DFT results

Sr4HfTi3O12 in Cmmm, electrons
functional: r²SCAN + spin-orbit coupling
S (300 K, doping 1e+18 cm⁻³): -529 uV/K
S (300 K, doping 1e+19 cm⁻³): -330 uV/K
S (300 K, doping 1e+20 cm⁻³): -136 uV/K
S (300 K, doping 1e+21 cm⁻³): -39 uV/K

AlSiTe in R-3m
functional: r²SCAN+rVV10 and r²SCAN
average LO phonon energy: 37 meV